Calculated properties

[revTPSS] InGaPSb [Pm]: formation energy per atom = -0.09 eV/atom
[MS2] Cu₂SiSe₃ [No. 36] (remark: doubtful: it includes the strain energy of another functional's geometry): formation energy per atom = -0.22 eV/atom
[HSE] Nb4CN3 [Amm2]: formation energy per atom = -1.04 eV/atom
[SCAN] ordered Ba₀.₅Sr₀.₅Te [No. 160]: formation energy per atom = -1.93 eV/atom
[r²SCAN] yttrium cobalt germanide (Y₂Co₃Ge) [No. 166]: formation energy per atom = -0.22 eV/atom
[OFR2] Zn₃AsBr₃ [No. 6]: formation energy per atom = -0.77 eV/atom
[MS0] intermetallic La₂YMg [No. 47]: formation energy per atom = 0.00 eV/atom
[PET-OMAD-S (machine-learned potential)] intermetallic LuScZnIn [No. 139]: formation energy per atom = -0.42 eV/atom